DFT results

[rev-vdW-DF2//r²SCAN+rVV10] bare Ru(0001) surface, reaction Ru(tmm)(CO)3 → C7H5O3Ru* + H* (by C-H scission; Ru(tmm)(CO)3 = tricarbonyl(trimethylenemethane)ruthenium) at a full inhibitor layer of ethanol (bound by EtOH → C2H5O* + ½ H2; 5.7 per nm²), less one molecule per cell,, A = 1.57 nm² per cell (remark: not checked against measurements; no path to this product was searched; the inhibitors move aside, over an unknown barrier): reaction energy (from the separated reactants to the adsorbed products) = -1.90 eV
[r²SCAN+rVV10//rev-vdW-DF2] reaction MoCpCl* → Mo(Cp)* + Cl* on Mo(110) (remark: this method puts whole depositions too far uphill): reaction energy (each species adsorbed separately) = 0.05 eV